DFT results

With r2SCAN+rVV10, we obtain for neutral interstitial C (C_i) in TiMnRuSi [F-43m] (32-atom cell, μi = μi(pure element)) a defect formation energy of 1.28 eV. With PET-MAD-S 1.6 (machine-learned potential), we obtain for the (10-10) surface plane of Sc4IrCu2Al [R-3m] (5.3 Å thick) a surface energy of 1.65 J/m2. With DFT-HSE06, we obtain for the (010) surface of CuInSTe [Cc] (4.1 Å film) a computed smallest direct gap of 2.240 eV. With BEEF-vdW, we obtain for the (110) surface plane of fluorite-type HgF2 (9.8 Å thick) an ionization energy of 7.63 eV. Calculations on the (100) surface of YRh2B2C [I4/mmm] (9.4 Å film) with DFT-r2SCAN yield a surface energy of 2.00 J/m2. With SOGGA, we obtain for a Pt-for-Ru substitution (Pt_Ru) in Nb4VRu [P4/mmm] (on 1 of 4 sublattice sites) a density of states within about 0.4 eV of the Fermi level of 0.933 states/eV per atom. Calculations on Ga2Sn2Bi [P4/mbm] with PET-OMAD-S (machine-learned potential) yield a lowest optical phonon at the zone centre (negative if imaginary) of 17.58 cm⁻¹. Calculations on a Sb-for-Ir substitution (Sb_Ir) in Cs2IrClBr5 [I4mm] (on 1 of 4 sublattice sites) with DFT-PBEsol yield a substitution energy of -1.42 eV. With DFT-r2SCAN, we obtain for a Ta-for-Mg substitution (Ta_Mg) (3-fold site) in Mg3BN3 [P6_3/mmc] (on 1 of 24 sublattice sites) a substitution energy of 2.73 eV. With DFT-r2SCAN, we obtain for an In-for-Ga substitution (In_Ga) in Ir2ZnGa [Fm-3m] (on 1 of 8 sublattice sites) a density of states within about 0.4 eV of the Fermi level of 0.282 states/eV per atom. Calculations on the (10-10) surface plane of Zr3PtNi2Zn3 [P-62m] (6.0 Å thick) with SevenNet-0 (machine-learned potential) yield a surface energy of 1.75 J/m2. Calculations on MgY3Zn4 [R-3m] with DFT-r2SCAN yield a lattice constant a of 4.913 Å and a lattice constant c of 24.53 Å. Calculations on the (101) surface plane of V5MoMn4 [P4/mmm] (11.3 Å thick) with DFT-r2SCAN yield a mean distance to the nearest neighbour of 2.398 Å, a distance between the film's outermost nuclei of 10.58 Å and a shortest distance between two atoms of 2.269 Å. With DFT (LDA), we obtain for the (110) surface of Nb2WMo [P4/mmm] (9.0 Å film) a density of states within about 0.2 eV of the Fermi level of 0.931 states/eV per atom. Calculations on an As-for-O substitution (As_O) (site 3 of 3) in Ba2LaRuO6 [P-1] (on 1 of 18 sublattice sites) with DFT-PBEsol (remark: not the ground state) yield a substitution energy of 5.05 eV. With SCAN+rVV10, we obtain for Hg substituting for Zn in Cu4Zn4Al [I4/mmm] (1 in 12) a density of states within about 0.4 eV of the Fermi level of 0.237 states/eV per atom.